ωB97M-V//ωB97X-D3(BJ) run on gaseous SnF2Cl, name: chlorodifluorotin finished: Sn 5s component of the MO hosting the attached electron after geometry relaxation of the anion = 38 %, Cl 3p component of the MO hosting the attached electron after geometry relaxation of the anion = 22 %, Sn 5p component of the MO hosting the attached electron after geometry relaxation of the anion = 20 %, F 2p component of the MO hosting the attached electron after geometry relaxation of the anion = 17 %, √⟨r²⟩ of the excess-electron orbital at the anion's equilibrium structure = 2.0 Å
ωB97M-V//ωB97X-D3(BJ) run on gaseous SnOCl2, name: dichlorooxotin finished: Sn 5s component of the MO hosting the attached electron after geometry relaxation of the anion = 34 %, Cl 3p component of the MO hosting the attached electron after geometry relaxation of the anion = 28 %, Sn 5p component of the MO hosting the attached electron after geometry relaxation of the anion = 25 %, O 2p component of the MO hosting the attached electron after geometry relaxation of the anion = 10 %, added-electron orbital character not attributable to occupied free-atom shells (geometry-optimized anion) = 4 %, √⟨r²⟩ of the excess-electron orbital at the anion's equilibrium structure = 2.0 Å
ωB97M-V//ωB97X-D3(BJ) run on gaseous SnCl2(OH)2, name: dichlorodihydroxotin finished: Sn 5s component of the MO hosting the attached electron after geometry relaxation of the anion = 32 %, Cl 3p component of the MO hosting the attached electron after geometry relaxation of the anion = 32 %, Sn 5p component of the MO hosting the attached electron after geometry relaxation of the anion = 18 %, O 2p component of the MO hosting the attached electron after geometry relaxation of the anion = 12 %, added-electron orbital character not attributable to occupied free-atom shells (geometry-optimized anion) = 4 %, √⟨r²⟩ of the excess-electron orbital at the anion's equilibrium structure = 2.2 Å